At the ωB97X-D3(BJ) level, gaseous YH3 (name: yttrium trihydride) shows a distance from the yttrium centre to a ligand hydrogen atom of 1.993 Å and a H–Y–H interatomic angle of 120 °.